DFT results

Compound, Case, Method, Remark, Isotropic ⁶⁹Ga hyperfine coupling [MHz], Principal ⁶⁹Ga hyperfine value (smallest in size) [MHz], Principal ⁶⁹Ga hyperfine value (middle in size) [MHz], Principal ⁶⁹Ga hyperfine value (largest in size) [MHz]
amorphous InGaZnO4 generated with a cooling rate of 270 K/ps, "Ga atom (neighbours O at 1.81, 1.85 and 1.92 Å; nearest metal Ga at 3.10 Å; 1.89 Å from the defect) with the most spin in its sphere at an O vacancy (charge +1; the missing O was bonded to 1 In, 1 Ga and 2 Zn; nearest metals Ga at 1.9 Å, In at 2.2 Å, Zn at 2.4 Å, Zn at 2.6 Å and Ga at 3.4 Å)", HSE06 on r2SCAN geometries, not checked against measurements; a learned potential made the glass; this method's Ga and In couplings were 30 to 70% too small in two measured radicals; the isotropic part lacks core polarization; this form is never the stable one in HSE06, 2072, 2003, 2005, 2208
amorphous gallium zinc oxide with an atomic Ga:Zn ratio of 5:1, "Ga atom (neighbours O at 1.86, 1.89, 1.93, 1.98 and 2.14 Å; nearest metal Ga at 2.73 Å; 2.39 Å from the defect) at an O vacancy holding two H (charge +1; as two H on metals; the missing O was bonded to 2 Ga and 2 Zn; nearest metals Ga at 2.0 Å, Zn at 2.0 Å, Zn at 2.3 Å, Ga at 2.4 Å and Ga at 3.3 Å)", HSE06 on r2SCAN geometries, a learned potential made the glass; this method's Ga and In couplings were 30 to 70% too small in two measured radicals; the isotropic part lacks core polarization; this form is never the stable one in HSE06, -62.6, -61.2, -62.0, -64.7